Simulation summary

With HSEsol, we obtain for Ni substituting for Cu (8-fold site) in Ag5Cu4 in I4/mmm (25% Ni) a D(E) averaged from about 0.4 eV below to about 0.4 eV above E_F of 0.248 states/eV per atom.

Calculations on Mg3Au2In4 in C2/m with DFT (PBEsol) yield a D(E) averaged from about 0.4 eV below to about 0.4 eV above E_F of 0.329 states/eV per atom.